m-HfO2, Li interstitial (Li_i), charge 0, spin 1/2, about C1 symmetry, nucleus: Hf with 7 O at 2.05 to 2.26 Å and 1 Li at 2.43 Å, with the most spin
functional: DD-PBE0 on HSE06 geometries
remark: hardly checked against measurements for such a metal; this charge is never the stable one; the orbital term is left out, and may be large; the isotropic part lacks core polarization
A_iso(¹⁷⁷Hf): -9.88 MHz
¹⁷⁷Hf anisotropic hyperfine parameter b (A∥ = a + 2b): 8.09 MHz